GGA-PBEsol run on ZrRh5Al4 intermetallic (P4/mmm), (101) surface plane, 8.7 Å film finished: N(E) within ~0.2 eV of E_F = 0.441 states/eV per atom
r²SCAN run on manganese indium tantalum oxide Mn2InTaO6 (R3), S_{O} (site 1 of 2), 1 in 24 finished: net spin magnetisation per cell = 0.000 μ_B, maximum site-projected spin moment = 4.314 μ_B
r2SCAN+rVV10+SOC run on L10 VRh, Nb_{Rh}, 1 in 16 finished: substitution energy E_sub = 1.10 eV
r²SCAN run on Nb3Au intermetallic (Pm-3n) (remark: doubtful: the average over energy may be far from the value at the Fermi level itself, and can even change the other way) finished: N(E) within ~0.4 eV of E_F = 1.141 states/eV per atom
LDA run on hafnium tantalum selenide Hf2TaSe6 (R-3) finished: N(E) within ~0.4 eV of E_F = 0.395 states/eV per atom
r²SCAN run on Nb2Au3 (I4/mmm) finished: E_f = -0.15 eV per atom
HSE06 run on copper cobalt chromium sulfide CuCoCr4S8 (F-43m), neutral Cu_{i}, 28-atom cell, from the pure elements (remark: doubtful: it includes the strain energy of another functional's geometry) finished: formation enthalpy = 0.11 eV
GGA-PBEsol run on Ta2IrRu5Si4 (I4/mmm) finished: K_0 = 278 GPa